Simulation summary

crystal & space group & system & functional & result \\
\hline
Rh$_{1.5}$V$_{0.5}$O$_3$ & R-3c & random substitutional alloy & hybrid DFT (HSE06) & calculated band gap 2.52 eV \\
bixbyite scandium sesquioxide & - & B substitutional on O & DD-RSH-CAM & photoluminescence linewidth at 300 K for recombination of a valence-band hole with the defect in charge state +2 0.65 eV \\